{"formula": "cubic titanium trialuminide", "case": "+1.5% biaxial strain in the (001) plane", "xc": "PBEsol", "reflectance at 589 nm [%]": 51.27, "refractive index at 589 nm": 3.181, "extinction coefficient at 589 nm": 2.937, "refractive index at 193 nm": 0.645, "extinction coefficient at 193 nm": 2.988}
{"formula": "orthorhombic lithium rhodate(IV) (Li₂RhO₃)", "sg": "Immm, orthorhombic", "xc": "r²SCAN", "density of states within about 0.2 eV of the Fermi level [states/eV per atom]": 0.490}
{"formula": "orthorhombic TaTiNb₅Pd", "sg": "Immm, orthorhombic", "xc": "PET-MAD-S 1.6 (machine-learned potential)", "remark": "without LO-TO splitting", "highest zone-center phonon frequency [cm-1]": 229}
{"formula": "orthorhombic ordered Mg₀.₅Zn₀.₅S", "sg": "Pmc2₁, orthorhombic", "xc": "HSE06", "calculated smallest direct gap [eV]": 3.866, "hole mass (harmonic mean over directions) [m_e]": 0.589}
{"formula": "rhombohedral In₂Ga₃Al₂P₇", "sg": "R3m, rhombohedral", "case": "+1.5% uniaxial strain along [1-100]", "xc": "MACE-MPA-0 (machine-learned potential)", "energy relative to the unstrained cell [meV/atom]": 1.614, "uniaxial stress, positive in tension [GPa]": 1.542}
{"formula": "tetragonal SrMg₂Rh₄Si₄", "sg": "I4̄2m, tetragonal", "case": "at 5 GPa", "xc": "r²SCAN", "volume [Å³/atom]": 17}
{"formula": "tetragonal iron(II) niobate (FeNb₂O₆)", "sg": "P4₂/mnm, tetragonal", "xc": "CHGNet 0.3.0 (machine-learned potential)", "lowest optical phonon at the zone centre (negative if imaginary) [cm⁻¹]": -86.55}
{"formula": "hexagonal PuRhAl", "sg": "P6̄2m, hexagonal", "xc": "HISS", "remark": "not the ground state", "calculated band gap [eV]": 0.0}
{"formula": "monoclinic HAlSeO₅", "sg": "C2/c, monoclinic", "xc": "MACE-MPA-0 (machine-learned potential)", "bulk modulus [GPa]": 63}
{"formula": "CsNa2Sb", "sg": "R3m", "xc": "HSE06", "density [g/cm³]": 2.894, "mean distance to the nearest neighbour [Å]": 3.268, "lattice constant a [Å]": 5.410, "lattice constant c [Å]": 20.41, "mean distance from the Sb site to its 6 nearest neighbours [Å]": 3.175}
{"formula": "monoclinic KH₂PO₃Se", "sg": "Cm, monoclinic", "case": "+1.2% shear strain between [100] and [010]", "xc": "PBEsol", "calculated band gap [eV]": 3.9}
{"formula": "tetragonal ZnCu₂Ag", "sg": "P4/mmm, tetragonal", "xc": "r²SCAN", "volume [Å³/atom]": 14}